First-principles data

Q: What does r2SCAN shifted to the HSE06 gap give for the europium protactinium oxide EuPaO₄ (R3̄m, No. 166)?
A: The zero-frequency electronic refractive index is 2.06, the electronic part of the relative permittivity (εel) is 4.24, the refractive index at 589 nm is 2.09, the double refraction at long wavelengths is 0.071, the birefringence at 589 nm is 0.075 and the Abbe number Vd is 42.

Q: What does r²SCAN give for intermetallic LaY₈ (Fmm2, No. 42)?
A: The La-5d N(EF) per eV per La atom is 1.00, the La-4f N(EF) per eV per La atom is 0.096 and the Y-4d N(EF) per eV per Y atom is 0.82.

Task: estimate the r2SCAN with spin–orbit coupling result for CuO₈S₂ (C2/m, No. 12).
Answer: magnetocrystalline anisotropy K 0.099 MJ/m³ and magnetic anisotropy ΔE 0.085 meV per magnetic atom

Task: estimate the r²SCAN result for intermetallic Co₃Ru (I4/mmm, No. 139).
Answer: C_abs/V of a small sphere in water (400–700 nm) 11 μm²/μm³ and C_abs/V of a small sphere in water (700–1350 nm) 3.9 μm²/μm³

Q: What does r2SCAN with spin–orbit coupling give for H₄La₂Se (R3̄m, No. 166)?
A: The r2SCAN-calculated gap including spin-orbit effects is 2.51 eV.

Q: What does r2SCAN+rVV10 give for selenium (C2/m, No. 12)?
A: The ratio of bulk modulus to shear modulus is 1.86, the P-wave velocity VP is 3.05 km/s, the transverse sound velocity is 1.70 km/s, the mean acoustic wave velocity is 1.90 km/s, the ΘD is 192 K and the κL,min is 0.41 W m⁻¹ K⁻¹.
In the lab, Se (amorphous) shows a longitudinal speed of sound of 1.84 km/s (ultrasonic) and a transverse speed of sound of 0.96 km/s (290 K). In the lab, Se (hexagonal, P3121) shows a Debye temperature of 150 K (low-temperature value).

Q: What does r2SCAN+rVV10 shifted to the HSE06 gap give for H₂I₄LaY (P6̄m2, No. 187)?
A: The ordinary refractive index at 589 nm is 2.35 and the index of refraction for c-polarized light (589 nm) is 2.33.

Q: What does r2SCAN+rVV10 give for the potassium zinc arsenide KZnAs (P6̄m2, No. 187)?
A: The unsigned quadrupole coupling constant (QCC) of Zn is 37.4 MHz, the frequency of the uppermost Zn NQR line is 11.2 MHz, the Vzz(As) is -5.01 ×10²¹ V/m², the η of the EFG at As is 0.00, the unsigned quadrupole coupling constant (QCC) of As is 37.7 MHz and the frequency of the uppermost As NQR line is 18.8 MHz.

Q: What does r2SCAN shifted to the HSE06 gap give for F₂OZn₂ (Ibam, No. 72)?
A: The na(589 nm) is 1.71, the index of refraction along b at a wavelength of 589 nm is 1.68 and the index of refraction for c-polarized light (589 nm) is 1.70.

Task: estimate the r²SCAN result for intermetallic Ag₂Zn₃Ga₃ (C2/m, No. 12).
Answer: shortest Zn–Zn distance 2.58 Å, NN Ag–Zn separation 2.62 Å, NN Ag–Ga separation 2.66 Å and shortest Ga–Ga distance 2.66 Å

Task: estimate the r²SCAN result for the sodium silver gold arsenide Na₄AgAuAs₂ (C2/m, No. 12).
Answer: Vzz(As) -7.47 ×10²¹ V/m², η of the EFG at As 0.63, unsigned quadrupole coupling constant (QCC) of As 56.1 MHz and frequency of the uppermost As NQR line 29.9 MHz

Task: estimate the r²SCAN result for the yttrium molybdenum oxide Y₂MoO₆ (I4₁/acd, No. 142).
Answer: ratio of bulk modulus to shear modulus 2.78, P-wave velocity VP 5.87 km/s, transverse sound velocity 2.89 km/s, mean acoustic wave velocity 3.25 km/s, ΘD 413 K and κL,min 1.2 W m⁻¹ K⁻¹

Task: estimate the r²SCAN result for intermetallic YPd₆Cu₆ (Immm, No. 71).
Answer: Bader partial charge averaged over Y sites 1.84 e, Bader partial charge averaged over Pd sites -0.38 e and Bader partial charge averaged over Cu sites 0.07 e

Task: estimate the r2SCAN+U result for Mn3Fe3(PO4)4 (P21).
Answer: VBM offset between the two spin channels 0.03 eV and opposite-spin CBM relative to the overall CBM 0.11 eV

Task: estimate the r²SCAN result for CSe₂Y₃ (Fddd, No. 70).
Answer: Bader partial charge averaged over Y sites 1.79 e, Bader partial charge averaged over C sites -2.38 e and Bader partial charge averaged over Se sites -1.49 e

Task: estimate the r²SCAN result for intermetallic SrScPd₂Al (I4̄m2, No. 119).
Answer: formation energy -0.73 eV per atom

Task: estimate the r²SCAN result for CdSiAsP (Cc).
Answer: K0 75 GPa

Q: What does r²SCAN give for SbSi₂Y₅ (I4/mcm, No. 140)?
A: The Vzz(Si) is 1.89 ×10²¹ V/m², the η of the EFG at Si is 0.71, the Vzz(Sb) is 2.68 ×10²¹ V/m², the η of the EFG at Sb is 0.00, the unsigned quadrupole coupling constant (QCC) of Sb is 35.2 MHz and the frequency of the uppermost Sb NQR line is 10.6 MHz.

Task: estimate the r²SCAN result for intermetallic Ti₄Mo₃Cu (Pmmm, No. 47).
Answer: formation energy -0.07 eV per atom

Task: estimate the r²SCAN result for intermetallic Ti₄Ni₂Ga₅ (P2/m, No. 10).
Answer: Ga 4p electron count per atom (filled states) 2.3 and centre of gravity of the occupied Ga 4p states with respect to the Fermi energy -3.39 eV

Task: estimate the r²SCAN result for intermetallic ScPtCu₄ (F4̄3m, No. 216).
Answer: shear modulus of elasticity 58.4 GPa, tensile modulus 156 GPa, lateral contraction ratio ν 0.34, calculated density 10.3 g/cm³, bulk modulus 162 GPa and universal anisotropy index A^U 0.02

Q: What does r²SCAN give for L10 GaMn?
A: The maximum ρλ over the transport axes is 26.2 ×10⁻¹⁶ Ω m².

Q: What does r²SCAN give for the neodymium chromium boride NdCrB₄ (Pbam, No. 55)?
A: The maximum atomic-sphere spin moment excluding 4f moments is 1.84 μ_B and the min E(other magnetic orders) − min E(altermagnetic orders) is -238 meV per magnetic atom.

Task: estimate the r²SCAN result for intermetallic Mg₃Rh₂PdSn₃ (P6̄2m, No. 189).
Answer: plasma frequency 3.91 eV, rms Fermi velocity ⟨v_F²⟩^(1/2) 7.17 ×10⁵ m/s, ρλ 25.4 ×10⁻¹⁶ Ω m², minimum plasma frequency 3.31 eV, plasma frequency along the direction where it is highest 4.18 eV and ρ × λ (best axis) 23.7 ×10⁻¹⁶ Ω m²